DFT results

Task: estimate the PET-MAD-S 1.6 (machine-learned potential) result for TiW4 (I4/m).
Answer: volume per atom 16.0 Å3/atom

Task: estimate the DFT-PBEsol result for a (110)-oriented Ti5S4 surface (I4/m) (19.7 Å thick film).
Answer: DOS within ~0.2 eV of E_F 0.693 states/eV per atom

Q: What does DFT-PBEsol give for a Pd substitutional on Ni (Pd_Ni) in LaNiP (P63/mmc) (sublattice concentration 1/12)?
A: The ΔE_sub is -0.28 eV.

Q: What does hybrid DFT (HSE06) give for Cd2HgS3 (Cmc21)?
A: The computed energy gap is 1.61 eV.

Q: What does hybrid DFT (HSE06) give for Sc5PdGa4 (P4/mmm)?
A: The DOS within ~0.2 eV of E_F is 0.299 states/eV per atom.

Task: estimate the DFT-PBEsol result for a (11-20)-oriented Zr2TaC2N surface (P3m1) (8.1 Å thick film).
Answer: work function 3.23 eV

Q: What does hybrid DFT (HSE06) give for Zn substituting for Ag in Y2PdAg (Fm-3m) (1 in 8)?
A: The DOS within ~0.4 eV of E_F is 0.559 states/eV per atom.

Task: estimate the DFT (r2SCAN) result for a neutral In vacancy (site 2 of 8) in In8As3Sb5 (R3m) (48-atom cell, from the pure elements).
Answer: defect formation energy 2.61 eV

Task: estimate the r2SCAN+SOC result for neutral antisite Pt on the Rh sublattice (Pt_Rh) in Rh2PtIn (P4/mmm) (periodic cell with 32 atoms).
Answer: DOS within ~0.4 eV of E_F 0.839 states/eV per atom

Task: estimate the DFT (r2SCAN) result for a slab model of the (100) surface of NbMo2Al8 (≈14-Å-thick layer with the outermost Al substituted by Co, indices in the ordered crystal's lattice basis) (remark: doubtful: the cell isn't fully relaxed).
Answer: DOS within ~0.2 eV of E_F 0.369 states/eV per atom, electron spin polarization in an energy window around E_F -1.36 % and largest local spin magnetic moment μ_spin 1.842 Bohr magnetons

Task: estimate the SOGGA result for Ti2Ni2AlBi (I-42d).
Answer: electron effective mass m* 0.69 m₀

Q: What does DFT (r2SCAN) give for Mn2Fe5Ni3 (P2/m)?
A: The a is 4.469 Å, the b is 2.589 Å and the unit-cell parameter c is 10.50 Å.